r²SCAN run on ErNi4As2 (P42/mnm) finished: formation enthalpy = -0.66 eV atom⁻¹
r²SCAN run on hexagonal Ru7Mo (P-6m2, no. 187) finished: formation enthalpy = -0.04 eV atom⁻¹
r²SCAN run on orthorhombic CuPdLa2 (Amm2, no. 38) finished: formation enthalpy = -0.49 eV atom⁻¹
r²SCAN run on tetragonal Nb4KO4F2 (P4/mmm, no. 123) finished: formation enthalpy = -2.37 eV atom⁻¹
r²SCAN+U run on orthorhombic SnMnCaO4 (Pnma, no. 62) finished: formation enthalpy = -2.30 eV atom⁻¹
r²SCAN run on hexagonal NbInS2 (P-6m2, no. 187) finished: formation enthalpy = -1.04 eV atom⁻¹
HSE run on orthorhombic gallium orthotantalate (GaTaO4) (Pnc2, no. 30) finished: formation enthalpy = -2.50 eV atom⁻¹
r²SCAN run on monoclinic ZrHf4N6 (C2/m, no. 12) finished: formation enthalpy = -1.90 eV atom⁻¹
LDA run on orthorhombic La4As3S (Cmmm, no. 65) finished: formation enthalpy = -1.75 eV atom⁻¹
r²SCAN run on rhombohedral Pt2CsS3 (R-3m, no. 166) finished: formation enthalpy = -0.84 eV atom⁻¹
r²SCAN+U run on tetragonal Ni2Cs3F7 (I4/mmm, no. 139) finished: formation enthalpy = -2.66 eV atom⁻¹
r²SCAN+rVV10 run on orthorhombic ZnSrF4 (Cmc2_1, no. 36) finished: formation enthalpy = -3.44 eV atom⁻¹
r²SCAN+U run on rhombohedral VSiO3 (R-3, no. 148) finished: formation enthalpy = -2.65 eV atom⁻¹
HSE run on rhombohedral ZnCr3S6O24 (R3, no. 146) finished: formation enthalpy = -1.57 eV atom⁻¹
vdW-DF3-opt2 run on tetragonal SnTa2 (I4/mmm, no. 139) finished: formation enthalpy = -0.02 eV atom⁻¹
r²SCAN run on hexagonal Zn5Dy (P6/mmm, no. 191) finished: formation enthalpy = -0.35 eV atom⁻¹
r²SCAN run on tetragonal Mo5Ta7 (P4/mmm, no. 123) finished: formation enthalpy = -0.18 eV atom⁻¹
r²SCAN run on cubic Pd12Sc3Pa (Im-3m, no. 229) finished: formation enthalpy = -0.92 eV atom⁻¹
r²SCAN+U run on orthorhombic Mn2CaO4 (Fddd, no. 70) finished: formation enthalpy = -2.42 eV atom⁻¹
r²SCAN run on apatite-type strontium chlorovanadate finished: formation enthalpy = -3.14 eV atom⁻¹
r²SCAN+rVV10 run on rhombohedral Hg8Sm3 (R-3m, no. 166) finished: formation enthalpy = -0.50 eV atom⁻¹
r²SCAN+rVV10 run on tetragonal BeCd3Se4 (I-42m, no. 121) finished: formation enthalpy = -0.76 eV atom⁻¹
r²SCAN-L run on hexagonal Ga6Cu3Ca2 (P-62m, no. 189) finished: formation enthalpy = -0.33 eV atom⁻¹
r²SCAN+U run on A-site-ordered perovskite Cr4Cu3LaO12 finished: formation enthalpy = -1.97 eV atom⁻¹